Computed values

r²SCAN run on Mn substituting for Al at the Σ5 (210)[001] symmetric tilt grain boundary in CsCl-type RuAl, most stable site, one solute atom per 1.19 nm² finished: shortest Mn-Ru distance from the solute = 2.57 Å, shortest Mn-Al distance from the solute = 2.74 Å, Bader charge of the manganese solute = 0.71 e, Hirshfeld-partitioned magnetic moment of solute Mn = 3.36 Bohr magnetons, Voronoi volume of the Mn solute = 14.3 Å³